Computed values

* PtSSe, phosphorus dopant on a selenium site (P_Se) (site 3 of 4) in a sheet, substitution level 1/12: PET-OMat-S (machine-learned potential) ΔE_sub 0.67 eV
* PdAu7 (Fm-3m), Ni substituting for Pd, 1 in 4: optPBE-vdW ΔE_sub 0.73 eV
* Mo3Ir (Pm-3n), Cd substituting for Mo, 1 in 24: rev-vdW-DF2 (remark: doubtful: it includes the strain energy of another functional's geometry) ΔE_sub 1.49 eV
* La₆CoTe₂ (P31m, #157), yttrium dopant on a lanthanum site (Y_La) (13-fold site), substitution level 1/18: DFT (PBEsol) ΔE_sub 0.26 eV